Q: What does r²SCAN+D3(BJ) give for a sheet of Ag2TeI6 (space group P-31m) (1 layer)?
A: The cleavage energy E_cl is 0.2 J m⁻².

Q: What does r2SCAN give for the (110) surface of Cd2ZnSSe2 (space group Cmc21) (12.4 Å film)?
A: The surface energy is 0.8 J m⁻².

Task: estimate the r2SCAN result for TaMo2Si6 (space group C2/m).
Answer: E_f -0.4 eV atom⁻¹

Task: estimate the PBEsol result for a CsAsF4(100) slab (space group C2) (19.0 Å film).
Answer: E_vac − E_VBM 6.9 eV

Task: estimate the PBEsol result for neutral interstitial F (F_i) in Fr2NiF6 (space group Fm-3m) (36-atom cell).
Answer: maximum host-atom displacement 0.041 Å

Task: estimate the HSEsol result for TiAl6 (space group C2/m).
Answer: calculated bandgap 0.0 eV

Task: estimate the r2SCAN result for a NiCu2Zn3(101) slab (space group P4/mmm) (10.4 Å film).
Answer: average nearest-neighbor distance ⟨d_NN⟩ 2.472 Å, film thickness measured between the outermost atomic centers 9.409 Å and separation of the closest pair of atoms 2.417 Å

Task: estimate the PET-OMat-S (machine-learned potential) result for substitutional Ga on the Co site (Ga_Co) in Mn7Co (space group Fm-3m) (1 in 4).
Answer: substitution energy E_sub 0.2 eV